First-principles data

Within harmonic transition-state theory on RPBE//rev-vdW-DF2, the reaction Mo(PhEt)2* → Mo(cyclo[C(CHCH3)CHCHCHCHCH])(PhEt)* + H* on Mo(321) precovered with 0.6 PhEt per nm² (1.67 nm² cell, PhEt: ethylbenzene) (remark: an adsorbate's ring lies on the surface, and has nearly left its metal; may be too fast, as any rise to the separated fragments isn't counted) is found to have a log10 k_fwd (s⁻¹) at 200 °C of 3.6, a log10 k_fwd (s⁻¹) at 300 °C of 5.1 and a log10 k_fwd (s⁻¹) at 400 °C of 6.2.
the elementary step AlCl2* → AlCl* + Cl* on the Al/Cu-terminated θ-CuAl2(101) surface was studied in harmonic transition-state theory on optB88-vdW//rev-vdW-DF2 (remark: the same calculation in rev-vdW-DF2 missed its lab check on barriers), where its log10 k_fwd (s⁻¹) at 200 °C equals 8.5, its log10 k_fwd (s⁻¹) at 300 °C equals 9.2, its log10 k_fwd (s⁻¹) at 400 °C equals 9.6 and its log10 kb (s⁻¹ per site, unit coverages) at 300 °C equals 9.1.
the reaction (Cp)* → cyclo[CCHCHCHCH]* + H* on Si-terminated HfSi(210) (axes b < c < a) was studied in harmonic transition-state theory on r2SCAN+rVV10//rev-vdW-DF2 (remark: the same calculation in rev-vdW-DF2 missed its lab check on barriers), where its log10 k_fwd (s⁻¹) at 200 °C equals -1.5, its log10 k_fwd (s⁻¹) at 300 °C equals 1.0, its log10 k_fwd (s⁻¹) at 400 °C equals 2.7 and its log10 kb (s⁻¹ per site, unit coverages) at 300 °C equals 0.4.
the reaction HfHCpN* → HfH(Cp)* + N* on Hf/N-terminated HfN(100) was studied in harmonic transition-state theory on r2SCAN+rVV10//rev-vdW-DF2 (remark: the same calculation in rev-vdW-DF2 missed its lab check on barriers), where its log10 k_fwd (s⁻¹) at 200 °C equals -18.0, its log10 k_fwd (s⁻¹) at 300 °C equals -12.6, its log10 k_fwd (s⁻¹) at 400 °C equals -8.8 and its log10 kb (s⁻¹ per site, unit coverages) at 300 °C equals 8.8.
the reaction CH3CH* → CH3C* + H* on Al-terminated D023-ZrAl3(110) was studied in harmonic transition-state theory on RPBE//rev-vdW-DF2, where its log10 k_fwd (s⁻¹) at 200 °C equals 0.3, its log10 k_fwd (s⁻¹) at 300 °C equals 2.6, its log10 k_fwd (s⁻¹) at 400 °C equals 4.2 and its log10 kb (s⁻¹ per site, unit coverages) at 300 °C equals 7.5.
Within harmonic transition-state theory on r2SCAN+rVV10//rev-vdW-DF2, the reaction Rh(acac)(cod)* + O* → Rh(cod)* + CH3C(O)2CHC(CH3)O* on Rh(111) precovered with 7.6 O per nm² (1.57 nm² cell, acac: acetylacetonate, cod: 1,5-cyclooctadiene) (remark: the same calculation in rev-vdW-DF2 missed its lab check on clean surfaces' barriers; the layer rearranges into a higher form than its reference, and a lower one may exist; the layer has a lower arrangement that the search missed; the barrier may be too high, as the path starts above the reactants' lowest state; the search may have missed a lower arrangement of the layer; the barrier may be too low, as DFT didn't follow the whole path; DFT didn't follow the whole path; the slab's lower magnetic state isn't used; may be too fast, as any rise to the separated fragments isn't counted) is found to have a log10(kf/s⁻¹) at 200 °C, per site at unit coverages of -6.0, a log10(kf/s⁻¹) at 300 °C, per site at unit coverages of -2.8 and a log10(kf/s⁻¹) at 400 °C, per site at unit coverages of -0.7.
Within harmonic transition-state theory on optB88-vdW//rev-vdW-DF2, the dissociation of adsorbed N2 into 2 N adatoms on Ru(10-15) with NH preadsorbed at 8.9 nm⁻² (supercell area of 1.35 nm²) (remark: the same calculation in rev-vdW-DF2 missed its lab check on clean surfaces' barriers; the barrier may be too high, as the path starts above the reactants' lowest state) is found to have a log10 k_fwd (s⁻¹) at 200 °C of 0.3, a log10 k_fwd (s⁻¹) at 300 °C of 2.3, a log10 k_fwd (s⁻¹) at 400 °C of 3.7 and a log10(reaction probability per collision from the gas) at 300 °C, site blocking by the layer ignored of -12.2.
the reaction CH3CH(CH3)NCHCH3* → CH3CH(CH3)NCCH3* + H* on Al-terminated Ni2Al3(10-11) was studied in harmonic transition-state theory on RPBE//rev-vdW-DF2, where its log10 k_fwd (s⁻¹) at 200 °C equals 9.7, its log10 k_fwd (s⁻¹) at 300 °C equals 10.3, its log10 k_fwd (s⁻¹) at 400 °C equals 10.8, its log10 kb (s⁻¹ per site, unit coverages) at 300 °C equals 11.7 and its log10 of the reaction probability per incident gas molecule at 300 °C equals -0.2.
Within harmonic transition-state theory on r2SCAN+rVV10//rev-vdW-DF2, the reaction Ta((CH3)3CN)(N(CH3)2)(NH2)* → Ta((CH3)3CN)(HN(CH3)2)(NH)* on N-terminated ε-TaN(10-11) (remark: the same calculation in rev-vdW-DF2 missed its lab check on barriers) is found to have a log10 k_fwd (s⁻¹) at 200 °C of -3.2, a log10 k_fwd (s⁻¹) at 300 °C of -0.4, a log10 k_fwd (s⁻¹) at 400 °C of 1.6 and a log10 kr (s⁻¹) for the reverse reaction at 300 °C of 0.8.
SiF2CH3* → CH3* + SiF2* on Si/Ti-terminated Ti5Si3(0001) was studied in harmonic transition-state theory on rev-vdW-DF2 (remark: this method missed its lab check on barriers; the program warned about an electronic state), where its log10 k_fwd (s⁻¹) at 200 °C equals -3.0, its log10 k_fwd (s⁻¹) at 300 °C equals -0.1, its log10 k_fwd (s⁻¹) at 400 °C equals 1.9 and its log10 kb (s⁻¹ per site, unit coverages) at 300 °C equals -2.8.
Within harmonic transition-state theory on optB88-vdW//rev-vdW-DF2, the elementary step CH2C(O)CHCCH* → CH2C(O)CHCC* + H* at the Al/Ru-terminated (110) surface of RuAl (remark: the same calculation in rev-vdW-DF2 missed its lab check on barriers) is found to have a log10 k_fwd (s⁻¹) at 200 °C of 7.8, a log10 k_fwd (s⁻¹) at 300 °C of 8.8, a log10 k_fwd (s⁻¹) at 400 °C of 9.4 and a log10 kb (s⁻¹ per site, unit coverages) at 300 °C of 7.2.
Within harmonic transition-state theory on optB88-vdW//rev-vdW-DF2, Ni(CO)4* → Ni(CO)3* + CO* on CO-precovered (6.9 nm⁻²) Ni/Si-terminated NiSi(111) (supercell area of 1.16 nm²) (remark: the same calculation in rev-vdW-DF2 missed its lab check on clean surfaces' barriers; the surface itself rearranges; the layer rearranges into a higher form than its reference, and a lower one may exist; may be too fast, as any rise to the separated fragments isn't counted) is found to have a log10 k_fwd (s⁻¹) at 200 °C of 4.8, a log10 k_fwd (s⁻¹) at 300 °C of 5.7, a log10 k_fwd (s⁻¹) at 400 °C of 6.3 and a log10(reaction probability per collision from the gas) at 300 °C, site blocking by the layer ignored of -5.6.
Within harmonic transition-state theory on rev-vdW-DF2, the reaction SiN(CH3)2* → N(CH3)2* + Si* on Sc/Si-terminated ScSi(010) (axes c < a < b) (remark: this method missed its lab check on barriers) is found to have a log10 k_fwd (s⁻¹) at 200 °C of 9.6, a log10 k_fwd (s⁻¹) at 300 °C of 10.2, a log10 k_fwd (s⁻¹) at 400 °C of 10.7 and a log10 kb (s⁻¹ per site, unit coverages) at 300 °C of 5.9.
the reaction Mo((CH3)3CN)2(N(CH3)2)2* → Mo((CH3)3CN)(N(CH3)2)2* + (CH3)3CN* on Si-terminated tetragonal MoSi2(112) precovered with 4.8 H per nm² (supercell area of 1.65 nm²) was studied in harmonic transition-state theory on r2SCAN+rVV10//rev-vdW-DF2 (remark: the same calculation in rev-vdW-DF2 missed its lab check on clean surfaces' barriers; may be too fast, as any rise to the separated fragments isn't counted), where its log10 k_fwd (s⁻¹) at 200 °C equals -5.7, its log10 k_fwd (s⁻¹) at 300 °C equals -2.5, its log10 k_fwd (s⁻¹) at 400 °C equals -0.3 and its log10(reaction probability per collision from the gas) at 300 °C, site blocking by the layer ignored equals 0.0.
Within harmonic transition-state theory on r2SCAN+rVV10//rev-vdW-DF2, the elementary step SiI2CH2CHCH2* → SiICH2CHCH2* + I* at the Co/Si-terminated (110) surface of CoSi2 (remark: the same calculation in rev-vdW-DF2 missed its lab check on barriers) is found to have a log10 k_fwd (s⁻¹) at 200 °C of 11.6, a log10 k_fwd (s⁻¹) at 300 °C of 11.8 and a log10 k_fwd (s⁻¹) at 400 °C of 11.9.
the dissociation of Si(CH3)3(OC(CH3)(CHC(CH3)(O)))* into acac* and Si(CH3)3* on the Ni(111) surface (acac: acetylacetonate) was studied in harmonic transition-state theory on rev-vdW-DF2 (remark: this method missed its lab check on barriers), where its log10 k_fwd (s⁻¹) at 200 °C equals 0.5, its log10 k_fwd (s⁻¹) at 300 °C equals 2.6, its log10 k_fwd (s⁻¹) at 400 °C equals 4.0, its log10 kb (s⁻¹ per site, unit coverages) at 300 °C equals 3.4 and its log10 of the reaction probability per incident gas molecule at 300 °C equals -1.4.
Within harmonic transition-state theory on RPBE//rev-vdW-DF2, the reaction Ti(CH2)(CH3)Cp2* → Ti(CH3)Cp2* + CH2* on Si/Ti-terminated C54-TiSi2(131) (axes a < b < c) (remark: an adsorbate's ring lies on the surface, and has nearly left its metal; a lower path, on which other bonds change too, may exist) is found to have a log10 k_fwd (s⁻¹) at 200 °C of 0.4, a log10 k_fwd (s⁻¹) at 300 °C of 2.5, a log10 k_fwd (s⁻¹) at 400 °C of 3.9 and a log10 kb (s⁻¹ per site, unit coverages) at 300 °C of -10.1.
the reaction Al(CH3CH(CH2)CH3)2(iPr-amd)* → Al(CH3CH(CH2)CH3)(iPr-amd)* + CH3CH(CH2)CH3* on Al-terminated NiAl(100) (iPr-amd: N,N'-diisopropylacetamidinate) was studied in harmonic transition-state theory on optB88-vdW//rev-vdW-DF2 (remark: the same calculation in rev-vdW-DF2 missed its lab check on barriers), where its log10 k_fwd (s⁻¹) at 200 °C equals 7.3, its log10 k_fwd (s⁻¹) at 300 °C equals 8.3, its log10 k_fwd (s⁻¹) at 400 °C equals 9.0, its log10 kb (s⁻¹ per site, unit coverages) at 300 °C equals -4.9 and its log10 of the reaction probability per incident gas molecule at 300 °C equals 0.0.
the reaction Ir(C2H4)2(acac)* → Ir(C2H4)2* + acac* on Ir(211) precovered with 7.7 NH per nm² (1.82 nm² cell, acac: acetylacetonate) was studied in harmonic transition-state theory on rev-vdW-DF2 (remark: this method missed its lab check on clean surfaces' barriers; the barrier may be far too high, as the path may not begin at the reactant's lowest pose; DFT didn't follow the whole path; may be too fast, as any rise to the separated fragments isn't counted), where its log10 k_fwd (s⁻¹) at 200 °C equals 0.4, its log10 k_fwd (s⁻¹) at 300 °C equals 2.3, its log10 k_fwd (s⁻¹) at 400 °C equals 3.6 and its log10(reaction probability per collision from the gas) at 300 °C, site blocking by the layer ignored equals -4.0.
Within harmonic transition-state theory on RPBE//rev-vdW-DF2, splitting of chemisorbed SiCl3I into adsorbed SiCl2I and a chlorine adatom on Si-terminated Mo5Si3(110) (remark: DFT didn't follow the whole path; the reactant is unbound in this method, so this means little) is found to have a log10 k_fwd (s⁻¹) at 200 °C of 9.6, a log10 k_fwd (s⁻¹) at 300 °C of 10.1 and a log10 k_fwd (s⁻¹) at 400 °C of 10.5.
Within harmonic transition-state theory on r2SCAN+rVV10//rev-vdW-DF2, the reaction NbCl5* → NbCl4* + Cl* on Si-terminated NbSi2(10-12) precovered with 13.7 Si per nm² (1.53 nm² cell) (remark: the same calculation in rev-vdW-DF2 missed its lab check on clean surfaces' barriers; a ligand has nearly left the adsorbed molecule; the layer has a lower arrangement that the search missed; the surface itself rearranges; may be too fast, as any rise to the separated fragments isn't counted) is found to have a log10 k_fwd (s⁻¹) at 200 °C of 9.8, a log10 k_fwd (s⁻¹) at 300 °C of 10.3 and a log10 k_fwd (s⁻¹) at 400 °C of 10.6.
Co(cyclo-C(CHCH3)CHCHCHCH)* → Co* + cyclo-C(CHCH3)CHCHCHCH* on Co(0001) was studied in harmonic transition-state theory on rev-vdW-DF2 (remark: this method missed its lab check on barriers; an adsorbate's ring lies on the surface, and has nearly left its metal), where its log10 k_fwd (s⁻¹) at 200 °C equals 10.2, its log10 k_fwd (s⁻¹) at 300 °C equals 10.6 and its log10 k_fwd (s⁻¹) at 400 °C equals 10.9.
Within harmonic transition-state theory on rev-vdW-DF2, the reaction Co(Me-amd)2* → Co(CH3NC(CH3)NCH2)(Me-amd)* + H* on Co/Si-terminated CoSi(100) precovered with 5.1 CH3 per nm² (1.56 nm² cell, Me-amd: N,N'-dimethylacetamidinate) (remark: this method missed its lab check on clean surfaces' barriers; may be too fast, as any rise to the separated fragments isn't counted) is found to have a log10 k_fwd (s⁻¹) at 200 °C of 2.1, a log10 k_fwd (s⁻¹) at 300 °C of 3.9, a log10 k_fwd (s⁻¹) at 400 °C of 5.2 and a log10(reaction probability per collision from the gas) at 300 °C, site blocking by the layer ignored of 0.0.
the surface step CH2CHCH2* → CH2CHCH* + H* on the Ni termination of δ-Ni2Si(100) (cell axes b < a < c) covered beforehand with 5.7 SiCl per nm² (supercell area of 1.05 nm²) was studied in harmonic transition-state theory on r2SCAN+rVV10//rev-vdW-DF2 (remark: the same calculation in rev-vdW-DF2 missed its lab check on clean surfaces' barriers; the layer rearranges into a higher form than its reference, and a lower one may exist), where its log10 k_fwd (s⁻¹) at 200 °C equals -0.2, its log10 k_fwd (s⁻¹) at 300 °C equals 2.2, its log10 k_fwd (s⁻¹) at 400 °C equals 3.8 and its log10 kb (s⁻¹ per site, unit coverages) at 300 °C equals 5.4.